Calculated properties

Within PBEsol, vanadium chromium telluride (V4CrTe4) (I4/m) is found to have a heat of formation of -0.30 eV per atom.
chromium tin oxide (CrSnO2) (P63/mmc) (all spins aligned parallel) was studied in LDA, where its V/N equals 12.8 A^3/atom.
orthorhombic CaZrO3 was studied in B3PW91, where its calculated electronic band gap equals 5.96 eV.
Rb4BeAsP (P1) was studied in optB88-vdW, where its calculated electronic band gap equals 0.70 eV.
Ga2S2Te (I41md) was studied in EV93, where its orientationally averaged effective hole mass (harmonic average) equals 1.993 mₑ.
Within BEEF-vdW, intermetallic V7Mo2 (C2/m) (+2.25% (100) biaxial strain) is found to have a near-Fermi-level density of states (DOS, window half-width ≈ 0.2 eV) of 1.377 states/eV per atom.
Fe7Ge (I4/mmm) was studied in HSE06, where its net spin moment equals 2.49 μB/atom.
C4H16Cl4FeN2 (P21/c) (at 2 GPa) was studied in r2SCAN+rVV10, where its net spin moment equals 0.15 μB/atom.